Computed values

crystal  symmetry  system  experimental value  method  computed E_gap [eV]
w-boron nitride  P6₃mc  biaxially strained by +3% in the (0001) plane, cell otherwise fixed  unstrained BN (phase not stated): band gap = 6.4 eV (300 K, indirect)  HSEsol  6.60